Within PBEsol ΔSCF on r²SCAN+rVV10 geometries, a surface Cu atom (bonded to 9 Cu, and to Si of the adsorbate; level with the adsorbate-free surface's top heavy atom; one of 2 alike) beside reacted SiH3(OH) (split into H3OSi (on Cu) and H (on Cu)) on Cu(111) (clean surface) (coverage 1.14 per nm²) (remark: its lab check passed, but had no case like this; other products may be lower) is found to have an EB(Cu 2p3/2) (EF = 0, calibrated to one experimental line) of 932.86 eV and a XPS chemical shift of Cu 2p3/2 from the substrate component of 0.05 eV.